DFT results

HSE12s predicts that LuHOSe [P21/m, #11] has a calculated lowest direct bandgap of 3.822 eV.
rVV10 gives C3H5NO2 [P-1, #2] a calculated lowest direct bandgap of 5.307 eV.